First-principles data

Within PBEsol on HSE06 geometries, Os substituting for Zr (Os_Zr) in monoclinic ZrO₂ (charge -1, spin 1/2, about C1 symmetry, nucleus: Zr with 7 O at 2.06 to 2.26 Å, 3.19 Å from the atom with the most spin) (remark: hardly checked against measurements for such a metal; the isotropic part lacks core polarization) is found to have an axial hyperfine parameter b of ⁹¹Zr (defined by A∥ = a + 2b) of -0.87 MHz.
Al-doped MgZnO₂ (Pmc2₁), 6.25% Al_Zn, 1.3×10²¹ cm⁻³ (long-range-ordered alloy, regularly spaced neutral dopants, constrained to the pristine r2SCAN cell, no SO coupling) was studied in HSE06 on r2SCAN geometries (remark: this method missed its lab check), where its optical mass for E ∥ a in the rigid-band model of the undoped crystal at matched electron density equals 0.480 mₑ, its rigid-band electron optical mass along [010] of the dopant-free host at the same carrier concentration equals 0.496 mₑ and its conductivity effective mass along c (pristine host, rigid-band model, same electron density) equals 0.488 mₑ.